DFT results

monoclinic lithium yttrium protactinium sulfide (Li$_2$Y$_2$PaS$_6$) (C2/m) by r²SCAN -> site moments (Pa) 0.90 μB
Tb16B4Br23 (C2/m) by HSE06 (remark: 4f levels left out) -> computed band gap 0.00 eV
VCoSb (F-43m) by r²SCAN -> states at the Fermi level per eV per atom of its element (V 3d) 1.73, states at the Fermi level per eV per atom of its element (Co 3d) 1.01, states at the Fermi level per eV per atom of its element (Sb 5s) 0.012, states at the Fermi level per eV per atom of its element (Sb 5p) 0.097
orthorhombic strontium magnesium uranium sulfide (Sr$_2$MgUS$_5$) (Cmc2$_1$) by r²SCAN -> mean Bader charge (Sr) 1.56 e, mean Bader charge (Mg) 1.68 e, mean Bader charge (U) 2.10 e, mean Bader charge (S) -1.38 e
orthorhombic NbNiCu intermetallic (Imm2) by r²SCAN -> permittivity at 633 nm (ε1) 2.4, permittivity at 633 nm (ε2) 24
monoclinic C$_4$H$_5$CoN$_9$ (P2$_1$/c) by r2SCAN+rVV10 -> elastic constant (C44) 13.7 GPa, elastic constant (C55) 10.8 GPa, elastic constant (C66) 17.7 GPa, elastic constant (C15) -8.9 GPa, elastic constant (C25) -7.9 GPa, elastic constant (C35) -6.3 GPa
monoclinic potassium lanthanum cerium oxide (K$_3$La$_2$CeO$_6$) (C2/m) by HSE06 -> computed band gap 2.73 eV
Pt2NiSn (I4/mmm) by r²SCAN -> interband ε2 (3 eV) 11, interband ε2 (5 eV) 6.3
Rb2PbNpS4 (P2/m) by r2SCAN+rVV10 -> formation energy -1.49 eV/atom
triclinic Ti$_2$Ta$_4$Nb$_5$ intermetallic (P$\bar{1}$) by r²SCAN -> absorption of a small sphere in water (400 to 700 nm) 16 μm²/μm³, absorption of a small sphere in water (700 to 1350 nm) 3.6 μm²/μm³
C26H16CuN4O4 (P-1) by r2SCAN+rVV10 shifted to the HSE06 gap -> refractive index at long wavelengths 1.79, electronic permittivity 3.19, refractive index at 589 nm 1.83, birefringence at long wavelengths 0.325, birefringence at 589 nm 0.359, Abbe number 23
Fe2NbAl (P4/mmm) by r²SCAN -> formation energy -0.17 eV/atom
orthorhombic La$_8$AgAl$_2$ intermetallic (Immm) by r²SCAN -> resistivity times mean free path along worst axis 25.5 ×10⁻¹⁶ Ω m²
SrPt2Zn5 (Immm) by r²SCAN -> resistivity times mean free path along worst axis 14.2 ×10⁻¹⁶ Ω m²
NaW2O2Br6 (Imm2) by r²SCAN -> mean field temperature 449 K, Curie Weiss temperature 373 K, magnon bandwidth 274 meV, fastest magnon speed 27 km/s
C12H8MnN2O4 (C2/c) by r2SCAN+rVV10 -> distance to the next valence band of its spin 0.06 eV
trigonal ordered Hf$_{0.5}$Ti$_{0.5}$Fe$_2$ (P$\bar{3}$m1) by r²SCAN -> magnetic moment 1.18 μB/atom
hexagonal Hf$_6$NiGa$_2$ intermetallic (P$\bar{6}$2m) by r²SCAN -> interband ε2 (3 eV) 14, interband ε2 (5 eV) 9.4
monoclinic sodium barium rhenium nitride (NaBa$_2$ReN$_4$) (P2$_1$/m) by r²SCAN -> elastic constant (C46) -4.4 GPa
monoclinic C$_4$H$_{10}$Cl$_2$GaN (P2$_1$/c) by r2SCAN+rVV10 -> electron mass (at 12° from a) 0.62 m_e, electron mass (at 12° from the normal to the ab plane) 0.81 m_e, electron mass (along b) 0.99 m_e
Sr2Cu4AgAs3 (P-4m2) by r²SCAN -> states at the Fermi level 0.25 per eV per atom
tetragonal Rh$_3$PtIn$_4$ intermetallic (I4/mmm) by r²SCAN -> formation energy -0.49 eV/atom
Ag2In8Ga (C2/m) by r²SCAN -> permittivity at 633 nm (ε1) -34, permittivity at 633 nm (ε2) 18
triclinic yttrium magnesium chromium oxide (Y$_4$MgCr$_3$O$_{12}$) (P$\bar{1}$) by r2SCAN+U -> magnetic moment 0.10 μB/atom